Simulation summary

| Compound | Space group | Functional | Remark | Heat of formation [eV atom⁻¹] |
|---|---|---|---|---|
| Mg3O2Se | P-3m1 | SCAN | doubtful: it includes the strain energy of another functional's geometry | -2.2 |